Simulation summary

Formula & Symmetry & Case & Theory & Polar optical phonon scattering rate of holes in the pure crystal at 900 K [per ps] & Seebeck coefficient calculated with AMSET at 900 K and a hole concentration of 10¹⁹ cm⁻³ [μV K⁻¹] \\
\hline
NaAlSn$_{4}$Ge & P1, no. 1 & temperature: 900, bands: hse06, carriers: holes, doping: 19 & AMSET without the carriers' screening of phonons (r2SCAN's bands fitted to HSE06's, with spin-orbit coupling) & 43.2 & 457 \\
Bi$_{2}$GaAsTe$_{6}$ & R3, no. 146 & temperature: 900, bands: hse06, carriers: holes, doping: 19 & AMSET without the carriers' screening of phonons (r2SCAN's bands fitted to HSE06's, with spin-orbit coupling) & 138.2 & 150 \\